Computed values

formula; space group; case; method; remark; result
pristine Mo(110); -; "MoO2Cl2 adsorbed on a full inhibitor layer of methanesulfonic acid (bound by MeSO3H → CH3SO3* + ½ H2; 5.9 per nm²), in-plane cell area 1.54 nm²"; transition-state theory on optB88-vdW//r2SCAN+rVV10; "not checked against measurements; with estimated vibrations"; "Arrhenius activation energy of molecular desorption (400 °C) 0.85 eV; log10 of the rate constant of molecular desorption in s⁻¹ (250 °C) 10.0; log10 of the rate constant of molecular desorption in s⁻¹ (400 °C) 11.8; log10 of the rate constant of molecular desorption in s⁻¹ (550 °C) 13.0"
ZrCp(NMe2)3 adsorbed on fluorinated monoclinic HfO2(-111), with 18.3 F per nm²; -; coverage 0.76 per nm², intact; r2SCAN+rVV10; "partly dissociated, with a bond stretched by over 18%; the surface is metastable, as it has a lower form; a bond of the surface opens"; "deformation energy of the surface 1.97 eV; deformation energy of the adsorbate 1.27 eV; interaction energy of the deformed adsorbate and surface -5.15 eV; nonlocal dispersion term of the adsorption energy -0.67 eV"
Ge(100)-(2×1):H with one H per dimer atom; -; reaction Ge-H* + Ge2H6 → Ge-GeH2(GeH3)* + H2, 1.28 nm² supercell, gas pressure 10 Pa; transition-state theory on rev-vdW-DF2//r2SCAN+rVV10; not checked against measurements; log10 of the rate constant of desorption of the gaseous product in s⁻¹ (250 °C) 11.6
HNMe2 adsorbed on Si(111), with one Cl on each top Si atom; -; undissociated, 0.87 molecules/nm²; r2SCAN+rVV10; not checked against measurements; adsorption energy (negative if bound) -0.26 eV
polar Pca2₁ phase of ZrO2 with 6.25 cat.% Y and compensating vacancies on 1.56% of O sites; -; biaxially strained (+1%) (111) film, one Zr30Y2O63 special quasi-random supercell, monodomain state, direction 1 the long axis and direction 3 the polar axis, with P measured from fluorite; r2SCAN+rVV10; not checked against measurements; piezoelectric constant d33,f of a clamped film (along its normal) -0.64 pm/V
bilayer of α-In2Se3-type In2S3 (fourfold side down) sliding from AbBcA BaAcB to AbBcA CbBaC stacking; -; stacking notation starts at the bottom, capitals mark anions; optB86b-vdW; "not checked against measurements; a layer's own planes slip at some shifts, so it may keep its form only by symmetry"; lattice constant (fixed at the lone layer's) 3.882 Å
polar orthorhombic (Pca21) HfO2 with Si on 6.25% of the cation sites, with the dopants filling adjacent cation planes in turn, normal to the polar phase's b axis; -; stress-free, Hf30Si2O64 cell, single domain, axis 1 the long one and 3 along the polarization as counted from fluorite; LDA; "not checked against measurements; linear only in small strains"; "piezoelectric constant e33 -1.84 C/m²; piezoelectric constant e31 -1.81 C/m²; piezoelectric constant e32 -1.45 C/m²; piezoelectric constant e15 -0.36 C/m²; piezoelectric constant e24 0.75 C/m²"
an N vacancy near the interface of Al2O3 on GaN(0001); -; 0.9 Å into the GaN from interface 2, the N face, (000-1), of GaN against Al2O3, at a site bonded to 1 Al + 3 Ga; HSE06; one site in one model; "net spin moment (charge state -1) 0.00 μB; shortest distance across the vacancy, Ga-Ga (charge state -1) 2.59 Å"
gas-phase dissociative ionization e⁻ + PhNHMe → Ph + NHMe⁺ (rearranged) + 2 e⁻; -; parent molecule: N-methylaniline; PBE0-D3(BJ)//ωB97X-D3(BJ); -; thermochemical threshold energy at 0 K 10.31 eV
gold; Fm-3m, cubic; freestanding 0.62-nm-thick (100)-oriented thin film, 3-monolayer film, J ∥ [011], 300 K; PBEsol + non-self-consistent spin-orbit coupling on rescaled r2SCAN geometries; not checked against measurements; "ballistic conductance per width (Fermi level shifted by -0.2 eV) 7.50 G₀/nm; ballistic conductance per width (Fermi level shifted by -0.1 eV) 7.68 G₀/nm; ballistic conductance per width (Fermi level shifted by +0.1 eV) 7.93 G₀/nm; ballistic conductance per width (Fermi level shifted by +0.2 eV) 7.86 G₀/nm"
gaseous InHI; -; name: hydridoiodoindium; binary-encounter-Bethe (BEB) theory on Hartree-Fock orbitals with an ωB97M-V threshold; not checked against measurements; "peak total electron-impact ionization cross section 10.1 Å²; electron energy at the peak of the ionization cross section 57 eV"
Cd-substituted m-phase Hf0.5Zr0.5O2 (P21/c) with a Cd cation fraction of 6.25% and a compensating O-vacancy fraction of 3.12%; -; stress-free, Hf15Zr15Cd2O62 SQS supercell, one configuration; HSE06; -; "mean static permittivity (at fixed strain) 17.8; lowest principal static permittivity (at fixed strain) 15.3; middle principal static permittivity (at fixed strain) 18.7; highest principal static permittivity (at fixed strain) 19.5"
bare C54-TiSi2(001); -; "reaction Ru(tmm)(CO)3 → Ru(tmm)(CO)2* + CO* (Ru(tmm)(CO)3 = tricarbonyl(trimethylenemethane)ruthenium) at a full inhibitor layer of acetic acid (bound by AcOH → C2H3O2* + H*; 3.2 per nm²), less one molecule per cell,, 1.57 nm² cell, gas at 10 Pa"; transition-state theory on r2SCAN+rVV10; "not checked against measurements; a spectator ligand has slipped on or left its metal; from a constrained structure, not a true saddle; the slab has a lower form; with estimated vibrations"; "log10 of the prefactor of the reaction from the adsorbed state in s⁻¹ (250 °C) 13.1; log10 of the rate constant of the reaction from the adsorbed state in s⁻¹ (250 °C) 7.5"
gaseous IrO2Cl⁺; -; cation of: chlorodioxoiridium; ωB97M-V//ωB97X-D3(BJ); -; ground-state spin multiplicity 2
the gas-phase dissociative ionization e⁻ + CH2(SiMe3)2 → (CH3)2SiCH2Si(CH3)3 + CH3⁺ + 2 e⁻; -; parent molecule: bis(trimethylsilyl)methane; CCSD(T)//ωB97X-D3(BJ); not checked against measurements; thermochemical threshold energy at 0 K 13.73 eV
process HCl + Sn(OH)2(CH3)(OSn(OH)3) → Sn(OH)3(CH3) + SnCl(OH)3 in the aqueous phase; -; in pure water, 1 M undissociated molecules, continuum solvation only; DLPNO-CCSD(T)/CBS//B3LYP-D4 plus ωB97M-V/SMD solvation; checked against only a few measurements; Gibbs energy of reaction at 25 °C -54.7 kJ/mol
Si4O5N2 on Si(001); -; "Si atom (bonded to 1 O at 1.64 Å and 3 Si at 2.30 to 2.38 Å; 3.7 Å from the defect's centre; 2.4 Å into the Si from the interface) at an N vacancy (charge +1; 1.0 Å into the amorphous Si4O5N2 from the interface) in a stack"; HSE06 ΔSCF; "atoms' shifts narrowly missed their lab check; one small model of the interface; atoms move off their sites; the frozen core made Si's shifts 12% too large in test molecules"; core-level Si 2p binding-energy shift (relative to the mean line inside the Si without the defect) 1.08 eV
quartz (silicon dioxide); P3221, trigonal; Sn_Si-C_Si associate, charge +1, spin 1/2, about C1 symmetry, nucleus: O with 1 Si at 1.67 Å, with the most spin; r2SCAN on HSE06 geometries; -; "quadrupole coupling eQVzz/h of ¹⁷O -15.4 MHz; net spin on the atom (in its Voronoi cell) 0.902 electrons"
Ru(0001)-(2×2) with 0.25 ML of O in hcp sites; -; "surface Ru atom (bonded to 9 Ru, and to O and C of the adsorbate; 1.2 Å below the adsorbate-free surface's top heavy atom; one of 3 alike) beside intact adsorbed tricarbonyl(2,3-dimethylbutadiene)ruthenium, at a coverage of 0.99/nm²"; r2SCAN+rVV10; at best metastable, as a reacted form is lower; "shortest bond length Ru-Ru 2.55 Å; longest bond length Ru-Ru 2.75 Å; bond length Ru-O (to the adsorbate) 2.14 Å; bond length Ru-C (to the adsorbate) 2.17 Å"
amorphous InGaZnO_x (In/Ga/Zn molar ratio 10/1/1); -; "In atom (neighbours O at 2.04, 2.05, 2.09 and 2.24 Å; nearest metal Zn at 2.98 Å; 2.43 Å from the defect) at an O vacancy (charge +1; the missing O was bonded to 4 In; nearest metals In at 2.2 Å, In at 2.3 Å, In at 2.4 Å and In at 2.7 Å)"; LAK on r2SCAN geometries; "a learned potential made the glass; it may ionize in a larger cell; this form is never the stable one in HSE06"; "net s spin on the atom (in its PAW sphere) 0.006 electrons; net p spin on the atom (in its PAW sphere) -0.002 electrons; net d spin on the atom (in its PAW sphere) 0.000 electrons"
polar orthorhombic (Pca21) Hf0.5Zr0.5O2 with Lu on 6.25% of the cation sites and Ta on 6.25% of the cation sites; -; stress-free cell, one SQS of composition Hf14Zr14Lu2Ta2O64, uniform +P to -P reversal, polar ↔ spacer layers; r2SCAN+rVV10; another path to the same state is lower; "volume per cation site (at the transition state) 35.79 Å³; calculated band gap (at the transition state) 4.59 eV"
one scandium atom on free-standing monolayer 1H-MoSe2 with a vacancy of one molybdenum and all its six selenium neighbours; -; -; HSE06+rVV10 on r2SCAN+rVV10 geometries; "the same calculation in r2SCAN+rVV10 missed its lab check; includes a lasting relaxation of the sheet; the empty opening is metastable"; "binding energy (at its deepest site, against the free atom, positive if bound) 6.71 eV; energy relative to an adatom on the pristine sheet (at its deepest site) -5.10 eV"
Cl atom elimination upon electron attachment to isolated GeCl2(PH3) yielding GeCl(PH3)⁻ as fragments held weakly together; -; -; ωB97M-V//ωB97X-D3(BJ); "not checked against measurements; a ground state's spin is unsure"; thermochemical threshold energy at 0 K 3.02 eV
gas-phase reaction BH2F → BHF + H; -; -; CCSD(T)//PBE0-D3(BJ); not checked against measurements; reaction enthalpy at 298 K 438.0 kJ/mol
pentatungsten trisilicide; I4/mcm, tetragonal; Si-rich by 0.2 at.%; RPBE + transition-state theory with r2SCAN vibrations; "the same calculation in r2SCAN missed its lab check on diffusion in compounds; leaves out a mechanism that could be faster; a lower path may exist"; "Arrhenius activation energy at 300 °C of the net-transport (not tracer) diffusivity of W (along c) 2.72 eV; log10 of the net-transport (not tracer) diffusivity of W in cm²/s at 100 °C (along c) -39.3; log10 of the net-transport (not tracer) diffusivity of W in cm²/s at 300 °C (along c) -26.5; log10 of the net-transport (not tracer) diffusivity of W in cm²/s at 400 °C (along c) -22.9"
gaseous (3-dimethylaminopropyl)dimethylindium (InMe2(dmp)); -; "C atom (bonded to 3 H and N; one of 2 alike), isolated molecule"; PBEsol ΔSCF on r2SCAN+rVV10 geometries; its lab check passed, but lacked some of these elements; "core-level C 1s binding energy (from the vacuum level, calibrated to one measured line) 291.62 eV; core-level C 1s binding-energy shift (relative to C bonded to 4 H in gaseous CH4) 0.78 eV"
amorphous InGaZnO4; -; "Zn atom (bonded to 6 O; to 4 O without the defect; 3.64 Å from the defect) at interstitial H (charge -1; as H on metal; nearest metals In at 1.8 Å, In at 1.9 Å, Ga at 3.1 Å, Ga at 3.2 Å and Zn at 3.4 Å)"; r²SCAN; "such values missed their lab check; a learned potential made the glass; usually not the lowest form at this charge; includes a lasting rearrangement of the glass"; "quadrupole coupling C_Q of ⁶⁷Zn -12.0 MHz; field-gradient asymmetry η 0.59"
clean (10-10) surface of AlN; -; "reaction GaCl3(g) → GaCl2* + Cl* (dissociative adsorption; GaCl2 goes to the N atom and Cl to the Al atom) at two bonded surface atoms (bare Al and bare N), in-plane supercell area 1.23 nm²"; r2SCAN+rVV10; "this method missed its lab check on barriers; a higher saddle may lie on the way; the saddle covers only a later part of the step; the saddle may be that of another motion"; "activation barrier (from the adsorbed state) 0.12 eV; transition-state energy (relative to the separated reactants) -3.85 eV; reverse barrier 0.25 eV"
aqueous cleavage of the Si-O bond of Si(OH)3-OH by HF with H3PO4; -; associative route in 1 M pre-associated etchant with 3 extra explicit solvent waters; ωB97M-V/SMD//B3LYP-D4; this method missed its lab check; "gas-phase electronic part of the Gibbs energy barrier at 25 °C -79.6 kJ/mol; continuum solvation part of the Gibbs energy barrier at 25 °C 64.7 kJ/mol; zero-point part of the Gibbs energy barrier at 25 °C 14.1 kJ/mol; thermal enthalpy part of the Gibbs energy barrier at 25 °C -4.2 kJ/mol; entropic (-TΔS) part of the Gibbs energy barrier at 25 °C 62.2 kJ/mol"
rutile TiO2 with 2 Al for Ti and 1 O vacancy in 16 formula units; -; lowest arrangement found, (101) film strained 50% of the way to the lattice of RuO2, space group P1, the ideal rutile cell's axes; PBEsol on r2SCAN+rVV10 geometries; "this method missed its lab check; the rutile cell can't hold a distortion that may lower it; for one orientation of the dopants"; "optical permittivity along a 6.30; optical permittivity along b 6.21; optical permittivity along c 7.67"
F⁻-promoted Si–O bond hydrolysis of the SiO2 cluster model Si(OSiH3)F2-OSiH3 in water; -; 3 additional explicit water molecules, 1 M etchant, associative mechanism; LC-ωPBE-D3(BJ)/SMD//B3LYP-D4; "this method missed its lab check; the change with temperature is unreliable"; log10 of the Eyring rate per bond in s⁻¹ (80 °C, 1 mol/L of etchant) 4.1
decomposition AlCl4* → AlCl3* + Cl* over Al-terminated γ-TiAl(110); -; -; rev-vdW-DF2; this method missed its lab check; activation barrier from the adsorbed reactant 0.02 eV